First-principles data

At the r2SCAN+rVV10 level, the band of the rock of SiH3 bonded to Ge (2 modes per cell) at the reacting site after the step SiH4(g) → SiH3* + H* (at the two atoms of one dimer (bare Ge and bare Ge)) on otherwise H-covered Si(001)-2×1 (2.4 nm² cell) (remark: not checked against measurements; this method's intensities are noisy on Si and Ge, and weak ones by twofold or more; the product may have lower forms) shows an infrared intensity per cell for polarization perpendicular to the surface of 0.7 km/mol.
At the rev-vdW-DF2 level, the band of the Si-O stretch of O bonded to Hf and Si (mixed with the symmetric Hf-O stretch of O bonded to Hf and Si; motion of the slab's own bonds; the highest in wavenumber of 3 such; one mode per cell) at the reacting site after the step O-H* + (O)2HfCl2* → (O)3HfCl* + HCl (earlier: HfCl4 binds at O-H and loses Cl as HCl, then the grafted group loses Cl as HCl to another O-H) on SiO₂ (amorphous, surface OH: 4.1 nm⁻²) (in-plane cell area of 1.5 nm²) (remark: not checked against measurements; one small patch, and a learned potential made the glass; the product may have lower forms) shows an infrared intensity per cell for polarization perpendicular to the surface of 370 km/mol.